Within ωB97M-V//ωB97X-D3(BJ), gaseous AlMe(NiPr2) (name: (diisopropylamido)(methyl)aluminium) is found to have a cation energy change on optimisation from the neutral molecule's geometry of -1.35 eV and an anion relaxation energy (E_relaxed − E_neutral geometry) of -0.33 eV.
gaseous InCl2(dmp) (name: dichloro(3-dimethylaminopropyl)indium) was studied in ωB97M-V//ωB97X-D3(BJ), where its cation energy change on optimisation from the neutral molecule's geometry equals -0.93 eV.
gaseous AlClI (name: chloroiodoaluminium) was studied in ωB97M-V//ωB97X-D3(BJ), where its cation energy change on optimisation from the neutral molecule's geometry equals -0.91 eV and its anion relaxation energy (E_relaxed − E_neutral geometry) equals -0.62 eV.
gaseous CoCl(CO)3 (name: tricarbonylchlorocobalt) was studied in ωB97M-V//ωB97X-D3(BJ) (remark: a ground state's spin is unsure), where its cation energy change on optimisation from the neutral molecule's geometry equals -0.60 eV.
gaseous PtF4 (name: platinum tetrafluoride) was studied in ωB97M-V//ωB97X-D3(BJ), where its cation energy change on optimisation from the neutral molecule's geometry equals -0.21 eV and its anion relaxation energy (E_relaxed − E_neutral geometry) equals -0.24 eV.
Within ωB97M-V//ωB97X-D3(BJ), gaseous MoOF3 (name: trifluorooxomolybdenum) is found to have a cation energy change on optimisation from the neutral molecule's geometry of -0.74 eV and an anion relaxation energy (E_relaxed − E_neutral geometry) of -0.85 eV.
Within ωB97M-V//ωB97X-D3(BJ), gaseous SiFClBr (name: bromochlorofluorosilyl radical) is found to have a cation energy change on optimisation from the neutral molecule's geometry of -1.31 eV and an anion relaxation energy (E_relaxed − E_neutral geometry) of -0.99 eV.
Within ωB97M-V//ωB97X-D3(BJ), gaseous CF3CHFCF3 (name: 1,1,1,2,3,3,3-heptafluoropropane) is found to have a cation energy change on optimisation from the neutral molecule's geometry of -1.20 eV.
Within ωB97M-V//ωB97X-D3(BJ), gaseous GaH2(SiMe3) (name: dihydrido(trimethylsilyl)gallium) is found to have a cation energy change on optimisation from the neutral molecule's geometry of -0.87 eV and an anion relaxation energy (E_relaxed − E_neutral geometry) of -0.16 eV.
gaseous CCl3I (name: trichloroiodomethane) was studied in ωB97M-V//ωB97X-D3(BJ), where its energy change on geometry relaxation after vertical ionization of the neutral (cation breaks into loosely associated fragments) equals -0.52 eV and its anion relaxation energy (E_relaxed − E_neutral geometry) equals -1.10 eV.
Within ωB97M-V//ωB97X-D3(BJ), gaseous Fe(acac)2 (name: bis(acetylacetonato)iron) is found to have a cation energy change on optimisation from the neutral molecule's geometry of -0.43 eV.
gaseous Sb(OH)2 (name: dihydroxoantimony) was studied in ωB97M-V//ωB97X-D3(BJ), where its cation energy change on optimisation from the neutral molecule's geometry equals -0.55 eV and its anion relaxation energy (E_relaxed − E_neutral geometry) equals -0.28 eV.
Within ωB97M-V//ωB97X-D3(BJ), gaseous Hf(NCO) (name: (isocyanato)hafnium) (remark: spin-contaminated) is found to have a cation energy change on optimisation from the neutral molecule's geometry of -0.27 eV.
gaseous HSCH2CH2SH (name: 1,2-ethanedithiol) was studied in ωB97M-V//ωB97X-D3(BJ), where its cation energy change on optimisation from the neutral molecule's geometry equals -0.80 eV.
gaseous Hf(NMe2)(OEt) (name: (dimethylamido)(ethoxo)hafnium) was studied in ωB97M-V//ωB97X-D3(BJ), where its cation energy change on optimisation from the neutral molecule's geometry equals -0.33 eV.
Within ωB97M-V//ωB97X-D3(BJ), gaseous SiH2F (name: fluorosilyl radical) is found to have a cation energy change on optimisation from the neutral molecule's geometry of -1.04 eV and an anion relaxation energy (E_relaxed − E_neutral geometry) of -0.55 eV.
gaseous [InF3]2 (name: indium trifluoride dimer) was studied in ωB97M-V//ωB97X-D3(BJ), where its energy of the rearranged cation relative to the cation at the neutral geometry equals -2.19 eV and its E(anion, rearranged minimum) − E(anion, neutral geometry) equals -1.29 eV.
Within ωB97M-V//ωB97X-D3(BJ), gaseous SiCl2(AsH3) (name: (arsine)dichlorosilicon) is found to have a cation energy change on optimisation from the neutral molecule's geometry of -0.73 eV.
Within ωB97M-V//ωB97X-D3(BJ), gaseous Rh(thd)(CO)2 (name: dicarbonyl(2,2,6,6-tetramethyl-3,5-heptanedionato)rhodium) is found to have a cation energy change on optimisation from the neutral molecule's geometry of -0.33 eV.
gaseous SiBr(NMe2)2 (name: bromobis(dimethylamido)silicon) was studied in ωB97M-V//ωB97X-D3(BJ), where its cation energy change on optimisation from the neutral molecule's geometry equals -1.46 eV and its anion relaxation energy (E_relaxed − E_neutral geometry) equals -0.96 eV.
gaseous SrMe (name: methylstrontium) was studied in ωB97M-V//ωB97X-D3(BJ), where its cation energy change on optimisation from the neutral molecule's geometry equals -0.04 eV and its anion relaxation energy (E_relaxed − E_neutral geometry) equals -0.02 eV.
gaseous Ir(allyl)2 (name: bis(allyl)iridium) was studied in ωB97M-V//ωB97X-D3(BJ) (remark: spin-contaminated), where its cation energy change on optimisation from the neutral molecule's geometry equals -0.92 eV.
gaseous SeEt2 (name: diethylselenium) was studied in ωB97M-V//ωB97X-D3(BJ), where its cation energy change on optimisation from the neutral molecule's geometry equals -0.07 eV.
gaseous NHiPr (name: isopropylaminyl radical) was studied in ωB97M-V//ωB97X-D3(BJ) (remark: spin-contaminated), where its energy of the rearranged cation relative to the cation at the neutral geometry equals -5.25 eV.
Within ωB97M-V//ωB97X-D3(BJ), gaseous Si(SH)2 (name: bis(sulfanyl)silicon) is found to have a cation energy change on optimisation from the neutral molecule's geometry of -0.35 eV and an anion relaxation energy (E_relaxed − E_neutral geometry) of -0.29 eV.
gaseous RuO3F (name: fluorotrioxoruthenium) was studied in ωB97M-V//ωB97X-D3(BJ), where its cation energy change on optimisation from the neutral molecule's geometry equals -0.41 eV and its anion relaxation energy (E_relaxed − E_neutral geometry) equals -0.44 eV.
gaseous Mo(CO)2(CNMe) (name: dicarbonyl(methyl isocyanide)molybdenum) was studied in ωB97M-V//ωB97X-D3(BJ) (remark: a ground state's spin is unsure), where its cation energy change on optimisation from the neutral molecule's geometry equals -0.30 eV.
Within ωB97M-V//ωB97X-D3(BJ), gaseous MeCN (name: acetonitrile) is found to have a cation energy change on optimisation from the neutral molecule's geometry of -0.27 eV.
Within ωB97M-V//ωB97X-D3(BJ), gaseous SnHI3 (name: hydridotriiodotin) is found to have a cation energy change on optimisation from the neutral molecule's geometry of -0.64 eV and an anion relaxation energy (E_relaxed − E_neutral geometry) of -1.15 eV.
gaseous HfCp2H (name: bis(cyclopentadienyl)hydridohafnium) was studied in ωB97M-V//ωB97X-D3(BJ), where its cation energy change on optimisation from the neutral molecule's geometry equals -0.10 eV.
Within ωB97M-V//ωB97X-D3(BJ), gaseous V(NEtMe)3 (name: tris(ethylmethylamido)vanadium) (remark: spin-contaminated) is found to have an energy of the rearranged cation relative to the cation at the neutral geometry of -0.78 eV.
Within ωB97M-V//ωB97X-D3(BJ), gaseous Al(OEt)3 (name: triethoxoaluminium) is found to have a cation energy change on optimisation from the neutral molecule's geometry of -0.70 eV.